First-principles data

FO2V (P1) by r²SCAN shifted to the HSE06 gap => refractive index for 589 nm light polarised at an angle of 48° to the b-axis 1.94, index of refraction at 589 nm for light polarized 34° from the c-axis 2.26, n (λ = 589 nm, E at 9° to a) 2.51
C11H22INO2 (P2_1) by r²SCAN+rVV10 shifted to the HSE06 gap => refractive index n_b at 589 nm 1.67, n (λ = 589 nm, E at 20° to a) 1.68, index of refraction at 589 nm for light polarized 40° from the c-axis 1.69
TmOI (P4/nmm) by r²SCAN+rVV10 shifted to the HSE06 gap => n(E ⊥ c) at 589 nm 2.25, index of refraction along c at a wavelength of 589 nm 2.10
K3Pm3Se8Th (R-3m) by r²SCAN+rVV10 shifted to the HSE06 gap => n(E ⊥ c) at 589 nm 2.53, index of refraction along c at a wavelength of 589 nm 2.29
C24H22N4O8S2 (P-1) by r²SCAN+rVV10 shifted to the HSE06 gap => refractive index for 589 nm light polarised at an angle of 38° to the b-axis 1.56, n (λ = 589 nm, E at 16° to a) 1.97, index of refraction at 589 nm for light polarized 34° from the c-axis 2.01
F2O2Se2 (C2) by r²SCAN+rVV10 shifted to the HSE06 gap => refractive index n_b at 589 nm 2.03, index of refraction along c at a wavelength of 589 nm 2.14, refractive index along a* (λ = 589 nm) 3.04
C10H16Br6In2P2 (Pm) by r²SCAN+rVV10 shifted to the HSE06 gap => index of refraction at 589 nm for light polarized 36° from the c-axis 1.78, refractive index n_b at 589 nm 1.84, n (λ = 589 nm, E at 42° to a) 1.86
Bi2MnO6Y (P1) by r²SCAN+U shifted to the HSE06 gap => index of refraction at 589 nm for light polarized 53° from the c-axis 2.19, refractive index for 589 nm light polarised at an angle of 31° to the b-axis 2.34, n (λ = 589 nm, E at 32° to a) 2.36
NaBa2NpO6 (C2/m) by r²SCAN shifted to the HSE06 gap with spin–orbit coupling => refractive index n_b at 589 nm 2.02, n (λ = 589 nm, E at 53° to a) 2.03, index of refraction at 589 nm for light polarized 17° from the c-axis 2.05
BiBr6CdCs (P312) by r²SCAN shifted to the HSE06 gap with spin–orbit coupling => n(E ⊥ c) at 589 nm 2.07, index of refraction along c at a wavelength of 589 nm 2.03
Rb2CaI2Br2 (I4/mmm) by r²SCAN shifted to the HSE06 gap with spin–orbit coupling => n(E ⊥ c) at 589 nm 1.78, index of refraction along c at a wavelength of 589 nm 1.81
CaO4Te (P2_1/c) by r²SCAN shifted to the HSE06 gap => index of refraction at 589 nm for light polarized 25° from the c-axis 1.90, refractive index n_b at 589 nm 1.93, n (λ = 589 nm, E at 41° to a) 1.96
Bi2CsO5Rb3 (Cm) by r²SCAN shifted to the HSE06 gap => n (λ = 589 nm, E at 5° to a) 1.83, refractive index at 589 nm approximately along c* 1.89, refractive index n_b at 589 nm 1.91
Cs2PaPr2Se6 (C2/m) by r²SCAN+rVV10 shifted to the HSE06 gap => refractive index at 589 nm normal to the ab plane 2.15, refractive index along the a axis at 589 nm 2.52, refractive index n_b at 589 nm 2.52
RbGa(SeO4)2 (C2/m) by r²SCAN shifted to the HSE06 gap => refractive index along the a axis at 589 nm 1.68, refractive index n_b at 589 nm 1.68, refractive index at 589 nm normal to the ab plane 1.72
AsCdCsSe3 (P2_1/c) by r²SCAN+rVV10 shifted to the HSE06 gap => refractive index along a* (λ = 589 nm) 2.36, refractive index n_b at 589 nm 2.60, index of refraction along c at a wavelength of 589 nm 2.66
lecontite (NH4NaSO4·2H2O) by r²SCAN+rVV10 shifted to the HSE06 gap => refractive index along the a axis at 589 nm 1.47, refractive index n_b at 589 nm 1.50, index of refraction along c at a wavelength of 589 nm 1.49; vs experiment: refractive index = 1.44 (lecontite, at 589 nm, least principal value), refractive index = 1.453 (lecontite, at 589 nm, greatest principal value)
CdF8Li2Pb (Cmmm) by r²SCAN shifted to the HSE06 gap => refractive index along the a axis at 589 nm 1.52, refractive index n_b at 589 nm 1.59, index of refraction along c at a wavelength of 589 nm 1.57
B2Ba3O6 (R-3c) by r²SCAN shifted to the HSE06 gap => n(E ⊥ c) at 589 nm 1.80, index of refraction along c at a wavelength of 589 nm 1.69; vs experiment: B2Ba3O6 (phase not stated): refractive index = 1.756 (at 589 nm, least principal value), refractive index = 1.768 (at 589 nm, greatest principal value)
CuS3SrTb (Cmcm) by r²SCAN shifted to the HSE06 gap => refractive index along the a axis at 589 nm 2.60, refractive index n_b at 589 nm 2.50, index of refraction along c at a wavelength of 589 nm 2.59
Na4BeAlSi4O12Cl (I-4) by r²SCAN shifted to the HSE06 gap => n(E ⊥ c) at 589 nm 1.50, index of refraction along c at a wavelength of 589 nm 1.51; vs experiment: refractive index = 1.496 (tugtupite, at 589 nm, in the basal plane), refractive index = 1.502 (tugtupite, at 589 nm, along c)
Rb2Re3Se6 (C2/c) by r²SCAN+rVV10 shifted to the HSE06 gap => refractive index along a* (λ = 589 nm) 3.25, refractive index n_b at 589 nm 3.32, index of refraction along c at a wavelength of 589 nm 3.36
BO12S3Y (C2/c) by r²SCAN shifted to the HSE06 gap => refractive index n_b at 589 nm 1.61, n (λ = 589 nm, E at 4° to a) 1.61, refractive index at 589 nm approximately along c* 1.63
CaNa5P4Ta (Cc) by r²SCAN shifted to the HSE06 gap => refractive index n_b at 589 nm 2.88, n (λ = 589 nm, E at 19° to a) 2.95, index of refraction at 589 nm for light polarized 17° from the c-axis 3.05
triplite-type Cd2FO4P by r²SCAN shifted to the HSE06 gap => n (λ = 589 nm, E at 9° to a) 1.69, refractive index n_b at 589 nm 1.71, refractive index at 589 nm approximately along c* 1.71
O6PuRuSr (P-31c) by r²SCAN shifted to the HSE06 gap => n(E ⊥ c) at 589 nm 2.67, index of refraction along c at a wavelength of 589 nm 2.15
CsTl2F3 (Pmc21) by r²SCAN+rVV10 shifted to the HSE06 gap => refractive index along the a axis at 589 nm 2.07, refractive index n_b at 589 nm 2.00, index of refraction along c at a wavelength of 589 nm 1.99
AlBiGeO5 (C2/c) by r²SCAN shifted to the HSE06 gap => n (λ = 589 nm, E at 16° to a) 2.08, refractive index n_b at 589 nm 2.13, index of refraction at 589 nm for light polarized 39° from the c-axis 2.13
Ce3InS6 (P21212) by r²SCAN shifted to the HSE06 gap => refractive index along the a axis at 589 nm 2.60, refractive index n_b at 589 nm 2.77, index of refraction along c at a wavelength of 589 nm 2.73
CsNpSe3Sn (P2_1/m) by r²SCAN+rVV10 shifted to the HSE06 gap => index of refraction at 589 nm for light polarized 23° from the c-axis 2.49, n (λ = 589 nm, E at 42° to a) 2.88, refractive index n_b at 589 nm 3.06
Al2Si4O10(O2) (P-1) by r²SCAN+rVV10 shifted to the HSE06 gap => n (λ = 589 nm, E at 27° to a) 1.53, refractive index for 589 nm light polarised at an angle of 61° to the b-axis 1.53, index of refraction at 589 nm for light polarized 28° from the c-axis 1.58
F5RbU (P2_1/c) by r²SCAN+U shifted to the HSE06 gap => refractive index at 589 nm approximately along c* 1.55, n (λ = 589 nm, E at 6° to a) 1.56, refractive index n_b at 589 nm 1.59; vs experiment: F5RbU (phase not stated): refractive index = 1.512 (least principal value)